DFT results

Compound	Space group	Case	Theory	Remark	Result	lab value
rhombohedral LiMgH3	R3c, rhombohedral	-	r²SCAN+rVV10	-	formation energy -0.35 eV per atom	-
Ag2ZnSiSe4	I-4	-	HSE	-	theoretical band gap 1.98 eV	-
ErPdGa5	P4/mmm	-	r²SCAN	-	formation energy -0.53 eV per atom	-
zinc-blende boron phosphide	F-43m, cubic	-	diffusion Monte Carlo on cohesion (with LDA's fixed nodes)	-	cohesive energy by diffusion Monte Carlo 5.20 eV per atom	cohesive energy 5.04 eV per atom (heats of formation)
orthorhombic Ti4SiC2(0 2 3)	Cmcm, orthorhombic	-	r²SCAN	-	surface energy 2.33 J/m²	-
monoclinic Ca2NdFeO6(1 1 1)	Pc, monoclinic	-	r²SCAN	may be polar	surface energy 1.09 J/m²	-
tetragonal ScTi2Al5(0 0 1)	I4/mmm, tetragonal	-	r²SCAN	-	surface energy 1.58 J/m²	-
ZrSiTe	P4/nmm	-	r²SCAN+rVV10	-	formation energy -0.91 eV per atom	-
Li2CaI4	C2/m	(31-1) surface	r²SCAN+rVV10	-	surface energy 0.22 J/m²	-
orthorhombic BaCdS2	Pnma, orthorhombic	-	G0W0@r²SCAN (with r²SCAN's spin-orbit coupling added)	-	theoretical excess of the least direct gap over the band gap by G0W0 with spin-orbit coupling 0.00 eV	-
trigonal Bi2In2Te5	P-3m1, trigonal	-	r²SCAN+rVV10	-	net magnetic moment 0.00 μB per atom	-
cubic HgCd7Te8	F-43m, cubic	-	r²SCAN+rVV10	-	bulk modulus 43 GPa	-
antiperovskite Sc3InN	Pm-3m	-	a learned potential, quasi-harmonic to first order, on a structure that the potential relaxed and DFT didn't	-	thermal expansion along c at 300 K by a learned potential 8.3 10⁻⁶/K	-
rhombohedral Cs2MnSn3O8	R3m, rhombohedral	-	HSE	-	largest atomic moment 4.19 μB; magnetisation 0.00 T; lead of parallel spins over the best other order -2 meV per magnetic atom	-
orthorhombic NbWB2	Amm2, orthorhombic	-	r²SCAN	-	volume 10.8 Å³ per atom	-
trigonal Fe(OH)2 (ferrous hydroxide)	P-3m1, trigonal	-	r²SCAN+U+rVV10	-	net magnetic moment 0.00 μB per atom	-